Computed values

When stannite ZnCu₂GeSe₄ (I4̄2m) is calculated with DFT-PBEsol, the lowest Γ-point phonon frequency excluding acoustic modes (imaginary reported as negative) is 59.31 1/cm.

When CdSrO₂ (R3̄m) is calculated with DFT (r2SCAN), the lowest Γ-point phonon frequency excluding acoustic modes (imaginary reported as negative) is 99.09 1/cm.